First-principles data

* amorphous SiCN:H with a hydrogen content of 21 at.% (simulation cell Si$_{46}$N$_{32}$C$_{26}$H$_{28}$), reaction Si-H + H2 → Si-H + H2 of one molecule with one Si-H bond, at one 1.46 Å bond picked for a low product, with the attacked Si bonded to 1 H, 2 N and 1 C, and the leaving H to 1 Si, in the product: r²SCAN+rVV10 (remark: the glass is a bond-switching model) distance from the attacked Si to the molecule's attacking H 1.46 Å